{"compound": "Hf1 N2 Ru1", "space_group": "P-6m2", "system": "in the unit cell of HfZrN2", "method": "r2SCAN", "D(E) averaged from about 0.2 eV below to about 0.2 eV above E_F [states/eV per atom]": 0.709}
{"compound": "Co1 Ti2", "space_group": "Fm-3m", "method": "WC", "D(E) averaged from about 0.2 eV below to about 0.2 eV above E_F [states/eV per atom]": 0.954}
{"compound": "Ag1 Cu1 In1 Ni1", "space_group": "Pmmm", "system": "in the unit cell of PtAgCuIn", "method": "LAK", "D(E) averaged from about 0.2 eV below to about 0.2 eV above E_F [states/eV per atom]": 0.461, "avg. Fermi velocity v_F [10⁵ m/s]": 6.414, "degree of spin polarisation around E_F [%]": -6.23, "maximum local spin moment [μB]": 0.158}
{"compound": "Cu3 Ni2", "space_group": "C2/m", "system": "under biaxial strain of -2.4% in the (001) plane", "method": "r2SCAN", "remark": "doubtful", "D(E) averaged from about 0.2 eV below to about 0.2 eV above E_F [states/eV per atom]": 0.695}
{"compound": "Co7 Mn1", "space_group": "P4/mmm", "system": "uniaxial [100] strain of +1.5%", "method": "PBEsol", "D(E) averaged from about 0.2 eV below to about 0.2 eV above E_F [states/eV per atom]": 1.498, "degree of spin polarisation around E_F [%]": -20.69, "maximum local spin moment [μB]": 1.655, "strain energy [meV per atom]": 1.375, "stress along the uniaxial loading direction (positive for tension) [GPa]": 2.896}
{"compound": "hcp Hf", "space_group": "P63/mmc", "method": "PBEsol", "D(E) averaged from about 0.2 eV below to about 0.2 eV above E_F [states/eV per atom]": 0.824, "avg. Fermi velocity v_F [10⁵ m/s]": 3.499}
{"compound": "fluorite-type CoSi2", "system": "under biaxial strain of +1.6% in the (001) plane", "method": "r2SCAN", "D(E) averaged from about 0.2 eV below to about 0.2 eV above E_F [states/eV per atom]": 0.327, "avg. Fermi velocity v_F [10⁵ m/s]": 7.684, "strain energy [meV per atom]": 4.394, "average in-plane normal stress (+ tensile, − compressive) [GPa]": 3.588}
{"compound": "Ag7 Li1", "space_group": "Fm-3m", "method": "PBE", "D(E) averaged from about 0.2 eV below to about 0.2 eV above E_F [states/eV per atom]": 0.296, "Hill-averaged shear modulus G_H [GPa]": 32.64, "E_VRH [GPa]": 86.46, "elastic stiffness constant C11 [GPa]": 105.9, "elastic stiffness constant C12 [GPa]": 70.02, "elastic stiffness constant C44 [GPa]": 48.74}
{"compound": "Ca2 Li1 O6 Os1", "space_group": "Fm-3m", "method": "rVV10", "D(E) averaged from about 0.2 eV below to about 0.2 eV above E_F [states/eV per atom]": 0.428}
{"compound": "ordered Hf0.25Zr0.75N", "space_group": "Cmmm", "method": "LDA", "D(E) averaged from about 0.2 eV below to about 0.2 eV above E_F [states/eV per atom]": 0.324}
{"compound": "N4 Ta3 W1", "space_group": "Imm2", "system": "under biaxial strain of +2% in the (010) plane", "method": "r2SCAN", "D(E) averaged from about 0.2 eV below to about 0.2 eV above E_F [states/eV per atom]": 0.264, "strain energy [meV per atom]": 19.69, "average in-plane normal stress (+ tensile, − compressive) [GPa]": 14.48}
{"compound": "Cr1 Pt1 S4", "space_group": "P2/m", "system": "uniaxial [001] strain of -0.75%", "method": "rev-vdW-DF2", "D(E) averaged from about 0.2 eV below to about 0.2 eV above E_F [states/eV per atom]": 0.440, "degree of spin polarisation around E_F [%]": 41.24, "maximum local spin moment [μB]": 2.491, "strain energy [meV per atom]": 0.367, "stress along the uniaxial loading direction (positive for tension) [GPa]": -0.792}
{"compound": "Co3 Mn3 Sn2", "space_group": "P-4m2", "method": "RPBE", "D(E) averaged from about 0.2 eV below to about 0.2 eV above E_F [states/eV per atom]": 1.050, "degree of spin polarisation around E_F [%]": -58.44, "maximum local spin moment [μB]": 2.893}
{"compound": "Fe4Co3Ni", "space_group": "Cmmm", "method": "r2SCAN", "D(E) averaged from about 0.2 eV below to about 0.2 eV above E_F [states/eV per atom]": 0.761, "degree of spin polarisation around E_F [%]": -65.50, "maximum local spin moment [μB]": 3.059}
{"compound": "Ru3Pt", "space_group": "P-6m2", "method": "revPBE", "D(E) averaged from about 0.2 eV below to about 0.2 eV above E_F [states/eV per atom]": 1.052}
{"compound": "Mg3 Pb1", "space_group": "P6_3/mmc", "system": "in the unit cell of Mg3Ge", "method": "SCAN", "D(E) averaged from about 0.2 eV below to about 0.2 eV above E_F [states/eV per atom]": 0.313}